Computed values

Within r2SCAN+rVV10, the etch step (*Si)2(*SiH)SiH + CF2(g) → (*Si)(*SiH)SiH-CF2-*Si (CF2 inserting into the Si-Si back bond) on Si(100)-(2×1), with one H on each dimer atom (1.18 nm² cell) is found to have a Si-C distance at the transition state (a bond that the reaction forms, shorter of two) of 2.03 Å, a Si-C distance at the transition state (a bond that the reaction forms, longer of two) of 2.66 Å, a Si-Si interatomic distance at the saddle point, a bond the reaction breaks of 2.48 angstrom and a lower bound on ν‡, the imaginary frequency at the saddle point of 37 cm-1.
Within ωB97M-V/SMD//B3LYP-D4 with no outer waters, the aqueous-phase transformation of octahedral [Ga(OH)2(H2O)4]⁺ (S = 0) into trigonal bipyramidal [Ga(OH)2(H2O)3]⁺ (S = 0) (balanced by liquid water) (remark: not checked against measurements) is found to have a ΔG⦵ at 25 °C of 0.0 kJ mol⁻¹.
An O atom (neighbours Ga at 1.86 Å (which has 4 O), Zn at 1.98 Å (2 O), Zn at 2.01 Å (5 O), In at 2.30 Å (5 O); 3.09 Å from the defect) at an O vacancy (charge +1; the missing O was bonded to 2 In, 1 Ga and 1 Zn; nearest metals Zn at 1.7 Å, Ga at 1.9 Å, In at 2.3 Å, In at 2.7 Å and Zn at 3.8 Å) in reduced-density amorphous InGaZnO4 (ρ = 5.53 g cm⁻³) was studied in r2SCAN meta-GGA (remark: a learned potential made the glass; this form is never the stable one in HSE06), where its s contribution to the local spin moment in the PAW sphere equals 0.004 electrons and its p-electron spin moment of the atom within its PAW sphere equals 0.058 electrons.
Within ωB97M(2) with measured sublimation enthalpies, the Rh deposition reaction Rh(CH2CHCH2)3 (g) + 29/3 O2 (g) → Rh (s) + 9 CO2 (g) + 37/6 H2 (g) + 4/3 H2O (g) (remark: the same calculation in ωB97M-V missed its lab check) is found to have a heat of reaction at 298 K (ΔH) of -41.62 eV.
gaseous Ti(C5Me5)(OMe)2 (name: dimethoxo(pentamethylcyclopentadienyl)titanium) was studied in ωB97M-V without VV10//ωB97X-D3(BJ) (remark: not checked against measurements), where its static electronic polarizability (α_xx + α_yy + α_zz)/3 equals 27.1 Å3.
Within TASK on r2SCAN+rVV10 geometries, a BaTiO3(001) thin-film capacitor (polar tetragonal P4mm phase) with Ru-terminated RuAl(001) electrodes at zero bias (short circuit) (17 cation planes thick, ending in BaO, CsCl-type RuAl strained to fit the film, abrupt single-domain model) (remark: not checked against measurements; the electrode is strained by up to 5.9%; carriers spilled into the film in r2SCAN+rVV10, so barriers and fields reflect a pinned band edge, not the interface) is found to have an E_⊥ in the film (normal to the film plane, negative if opposing P) of -0.7 MV/cm.
SOF⁺ formation from gaseous SOF2⁺ by neutral loss of F was studied in ωB97M-V//ωB97X-D3(BJ) (remark: not checked against measurements), where its 0 K dissociation energy equals 1.59 eV.
NH3 adlayer on the Ru(10-11) surface (0.93 nm² cell) was studied in harmonic free energies on r2SCAN+rVV10//rev-vdW-DF2 (remark: rough, and ignores reactions), where its equilibrium adlayer density at 200 °C in 10 Pa NH3 equals 2.2 per nm², its equilibrium adlayer density at 300 °C in 10 Pa NH3 equals 1.1 per nm² and its equilibrium adlayer density at 400 °C in 10 Pa NH3 equals 0.0 per nm².
Within rev-vdW-DF2, C5H4Et adsorbed on Ir(111) (1.61 nm² cell) is found to have a Φ at 2.5 adsorbates per nm² of 3.64 eV, a mean Bader partial charge summed over each adsorbate, at 2.5 adsorbates per square nanometer of -0.23 e, a Φ at 3.1 adsorbates per nm² of 3.77 eV and a mean Bader partial charge summed over each adsorbate, at 3.1 adsorbates per square nanometer of -0.24 e.
the gas-phase reaction RhBr → Rh + Br was studied in PBE0-D3(BJ) (remark: not checked against measurements; spin-orbit coupling is treated only roughly; a ground state's spin is unsure), where its bond dissociation enthalpy at 298 K equals 331.2 kJ mol⁻¹ and its ΔS(298 K, 1 bar) for the reaction equals 94 J/(mol K).
Within a collision-limit estimate on ωB97M-V//PBE0-D3(BJ), the gas-phase reaction AlMeCl2(NHMe2) → AlMeCl2 + HNMe2 (remark: not checked against measurements) is found to have a log10 of the upper limit to the high-pressure-limit rate constant (s⁻¹) at 200 °C of 1.5, a log10 of the upper limit to the high-pressure-limit rate constant (s⁻¹) at 300 °C of 4.5 and a log10 of the upper limit to the high-pressure-limit rate constant (s⁻¹) at 400 °C of 6.5.
An In atom (neighbours O at 2.12, 2.14, 2.15, 2.16 and 2.25 Å; nearest metal In at 3.21 Å; 4.45 Å from the defect) at an O vacancy (charge +1; the missing O was bonded to 2 In and 1 Ga; nearest metals In at 1.8 Å, In at 2.1 Å, Ga at 2.6 Å, Ga at 3.2 Å and Ga at 3.4 Å) in amorphous In-Ga-O with In:Ga = 2:1 was studied in LAK on r2SCAN geometries (remark: a learned potential made the glass; this form is never the stable one in HSE06), where its s contribution to the local spin moment in the PAW sphere equals 0.002 electrons, its p-electron spin moment of the atom within its PAW sphere equals -0.001 electrons and its local d spin magnetization in the PAW sphere equals 0.001 electrons.
the first transition state in the aqueous cleavage of the Si-N bond of Si(NH2)F2-N(SiH3)2 (a cluster model of silicon nitride) by H3PO4 (3 further explicit waters, etchant at 1 mol/L, associative path; at this point: Si-O forms and H transfer) was studied in ωB97M-V/SMD//B3LYP-D4, where its Wiberg bond order (WBO) of the silicon–nitrogen bond to the leaving group equals 0.75, its central Si atomic charge (IAO) equals 1.90 e, its q_IAO(leaving N) equals -1.34 e and its Si-O Wiberg bond order (forming bond) equals 0.23.
Within PBEsol on HSE06 geometries, the model's 12 N atoms bonded to three Ga and one Hf in the GaN in a stack of HfO2 layer on the (0001) surface of GaN (remark: atoms' shifts narrowly missed their lab check; one small model of the interface) is found to have a mean initial-state N 1s core-level shift (CLS), referenced to the average BE inside the GaN of -0.27 eV, a lowest initial-state N 1s BE shift with respect to the average line position in the GaN interior of -0.52 eV and a highest initial-state N 1s core-level shift with respect to the mean in the GaN interior of -0.04 eV.
Within r2SCAN+rVV10, cubic (zinc blende) Al0.67Sc0.33N with 18.8 cation% substitutional Be and compensating N vacancies (6.25% of N sites) (stress-free, one quasi-random Al23Sc16Be9N45 cell) (remark: not checked against measurements) is found to have an energy relative to the wurtzite-type (B4) structure of 106.1 meV per formula unit.
Within rev-vdW-DF2, an adlayer of RuCp on Al-terminated RuAl(100) (1.07 nm² cell) is found to have a Φ at 0.9 adsorbates per nm² of 3.57 eV, a mean Bader partial charge summed over each adsorbate, at 0.9 adsorbates per square nanometer of -1.83 e, a Φ at 1.9 adsorbates per nm² of 3.73 eV, a mean Bader partial charge summed over each adsorbate, at 1.9 adsorbates per square nanometer of -1.81 e, a Φ at 2.8 adsorbates per nm² of 3.86 eV and a mean Bader partial charge summed over each adsorbate, at 2.8 adsorbates per square nanometer of -1.76 e.
Within DFT-LDA, perovskite SrTiO3 with 2 Y for Sr and 1 Sr vacancy in 4 formula units (lowest arrangement found, stress-free, space group Pm, pseudocubic axes a ≤ b ≤ c) (remark: the same calculation in PBEsol on the r2SCAN+rVV10 structure missed its lab check) is found to have a high-frequency dielectric constant along a of 5.84, a clamped-ion permittivity along the b axis of 5.97 and an optical permittivity ε_∞ along c of 6.18.
A vacancy of Ge in zinc-blende SiGe (F-43m) (an ordered alloy, net spin 1 μB at charge -1 and 2 μB at charge -2) was studied in r2SCAN meta-GGA (remark: the same atoms are lower as another defect; the spin is unsure; such values missed their lab check), where its Franck–Condon energy E_FC in final charge state -1, from the ground-state geometry of initial charge state -2 equals 0.08 eV, its S (q = -1, from the q = -2 geometry) equals 7.1, its effective phonon energy at charge -1, -1/-2 configuration coordinate equals 12 meV, its Franck–Condon energy E_FC in final charge state -2, from the ground-state geometry of initial charge state -1 equals 0.14 eV, its S (q = -2, from the q = -1 geometry) equals 13 and its effective phonon energy at charge -2, -1/-2 configuration coordinate equals 11 meV.
Within r2SCAN+rVV10, Al-doped anatase TiO2 with 2 Al substituting for Ti and 1 oxygen vacancy per 8 formula units (lowest arrangement found, (001) film at -2% biaxial strain, space group P1, the ideal anatase cell's axes a ≤ b) (remark: this method missed its lab check; the anatase cell is partly reconstructed; functionals give different forms of the anatase cell; r2SCAN+rVV10 missed a lab check of how strain shifts anatase's soft mode) is found to have a polar soft-mode frequency ω_SM along a of 289 cm-1, an ω_soft (E ∥ b) of 76 cm-1, a frequency of the soft mode polarized along c of 359 cm-1, a soft-mode fraction of the ionic dielectric constant along a of 0.10, a soft-mode share of the b-axis lattice permittivity of 0.09 and a soft-mode fraction of the ionic dielectric tensor component ε_ion,cc of 0.15.
Within harmonic transition-state theory on optB88-vdW//rev-vdW-DF2, the reaction CH3C* → CH3* + C* on N-terminated ε-TaN(10-11) (remark: the same calculation in rev-vdW-DF2 missed its lab check on barriers) is found to have a log10(k_1/s⁻¹), forward step, T = 200 °C of -4.9, a log10(k_1/s⁻¹), forward step, T = 300 °C of -1.8, a log10(k_1/s⁻¹), forward step, T = 400 °C of 0.4 and a log10 of the reverse rate coefficient in s⁻¹ per surface site at 300 °C, for unit coverages of the reacting species of 2.2.
Within rev-vdW-DF2//r2SCAN+rVV10, the reaction C2H5* → H* + C2H4(g) (β-hydride elimination; the group's β H atom goes to the C atom that bore the alkyl) at two neighbouring atoms of a step's edge (C-C2H5 and C-H) on 4H-SiC(0001) with bilayer-height steps and H termination away from the reaction site (2.62 nm² cell) (remark: not checked against measurements) is found to have a ΔE_rxn (separated products) of 0.49 eV, a ΔE(ads. products), pre-desorption reaction energy of 0.25 eV and a desorption energy of the volatile product of 0.24 eV.
Tricarbonyl(trimethylenemethane)ruthenium adsorbed on a full inhibitor layer of butanethiol (bound by BuSH → C4H9S* + ½ H2; 5.9 per nm²) on clean Mo(110) surface (1.54 nm² cell) was studied in optB88-vdW//r2SCAN+rVV10 (remark: not checked against measurements), where its energy of molecular adsorption, with negative values meaning bound equals -0.48 eV.
Within r2SCAN+rVV10, the reaction Ga* + 3 F* → Ga vacancy + GaF3(g) at a top Ga atom (originally bonded to 6 F) on sixfold-coordinated site on GaF3(01-12) (2.01 nm² cell) (remark: not checked against measurements) is found to have an energy required for desorption of the etch product of 4.67 eV.
The γ-line for a rigid shift of 1/2[1-11] on the (110) plane of IrAl (#221) (under 2% tensile biaxial strain in the plane) was studied in LDA on r2SCAN geometries (remark: not checked against measurements), where its generalised stacking fault energy at complete slip, with relaxation restricted to the normal direction equals 1588 mJ/m².
Within r2SCAN meta-GGA, an In atom (bonded to 5 O at 2.05 to 2.31 Å) (the lower in coupling of 2 such) in a-In–Ga–Zn–O with cation ratio In:Ga:Zn = 3:1:1 (defect-free, quenched sample 2) (remark: such values missed their lab check, which had only other elements; a learned potential made the glass) is found to have a quadrupole coupling constant C_Q of ¹¹⁵In of -254 MHz and an EFG asymmetry parameter η of 0.70.
the reaction Ti(N(CH3)2)* → Ti(CH3NCH2)* + H* on Al-terminated Al3Ti(110) was studied in harmonic transition-state theory on RPBE//rev-vdW-DF2 (remark: the program warned about an electronic state; the barrier may be too low, as DFT didn't follow the whole path), where its log10(k_1/s⁻¹), forward step, T = 200 °C equals 7.2, its log10(k_1/s⁻¹), forward step, T = 300 °C equals 8.2 and its log10(k_1/s⁻¹), forward step, T = 400 °C equals 8.8.
the aqueous half-reaction [WO(OH)2(H2O)3]²⁺ + H⁺ + e⁻ ⇌ [WO(OH)(H2O)4]²⁺ was studied in ωB97M-V/C-PCM//B3LYP-D4 with no outer waters (remark: the same calculation in ωB97M-V/SMD missed its lab check), where its E⁰ vs. standard hydrogen electrode equals 0.20 V.
Within optB88-vdW//r2SCAN+rVV10, the reaction O-H* + MoCl5 → O-MoCl4* + HCl on Cu2O(100) with 5.6 bridging OH/nm² (model of native copper oxide) (1.43 nm² cell) (remark: not checked against measurements) is found to have an energy change of reaction from isolated reactants to adsorbed products of -2.27 eV, a ΔE, separated reactants → separated products of -1.86 eV and a ΔE_des (gaseous product) of 0.42 eV.
Within r2SCAN meta-GGA, an interstitial N2 molecule in a-InGaZnO of composition In:Ga:Zn = 4:2:3 (at a site beside a void where it rests at charge 0 as an N2 molecule, with N bonded to Zn at 2.42 Å, and N bonded to Zn at 2.27 Å, Fermi level at the conduction band minimum, against N2 gas) (remark: a learned potential made the glass; not checked against measurements; without dispersion; one site in one model) is found to have a ΔE_f (charge 0) of 1.31 eV.
The reaction [C5H13O2Si]* + Ru(tmm)(CO)3 → [C5H13O2Si]Ru(tmm)(CO)2* + CO (Ru(tmm)(CO)3 = tricarbonyl(trimethylenemethane)ruthenium) at a full inhibitor layer of trimethoxy(propyl)silane (bound by Si(nPr)(OMe)3 + H* → SiC5H13O2* + CH4O; 2.5 per nm²), less one molecule per cell, on amorphous HfO2 with 6.7 OH/nm² (1.19 nm² cell) was studied in r2SCAN+rVV10 (remark: an unconfirmed saddle; one patch of a glass that a learned potential made), where its reacting Ru···O separation at the transition state equals 2.68 angstrom and its reacting Ru···C separation at the transition state equals 2.66 angstrom.
Si-doped t-HfO2 (P42/nmc, 6.25% Si on cation sites) (clamped to the polar phase's (001) plane at -2% biaxial strain, in its own lowest orientation, one quasi-random Hf30Si2O64 cell) was studied in DFT-LDA (remark: the same calculation in r2SCAN+rVV10 missed its lab check; the tetragonal cell is distorted, and is tetragonal only on average), where its mean static relative permittivity at constant strain equals 38.9, its through-thickness static dielectric constant κ at constant strain, for a film with its fourfold axis along the normal equals 30.7, its smallest principal component of the clamped static dielectric tensor equals 18.9, its intermediate principal static dielectric constant at constant strain equals 25.7 and its largest principal low-frequency dielectric constant, clamped (fixed strain) equals 72.0.
one Zr atom on free-standing graphene with a divacancy whose 4 rim atoms are replaced by N was studied in r2SCAN+rVV10 (remark: this method missed its lab check), where its maximum binding energy over all sites, relative to the free atom (positive = bound) equals 8.84 eV, its energy at the penetration transition state, referenced to the free atom equals -7.38 eV, its energy change on moving one Zr atom from the bulk to its most stable site equals -2.88 eV, its relative energy of the pass-through transition state (zero: Zr atom in its bulk) equals -1.43 eV, its energy at the most stable site relative to an adatom on the pristine sheet equals -6.98 eV and its E_TS for penetration vs. adatom on the pristine sheet equals -5.52 eV.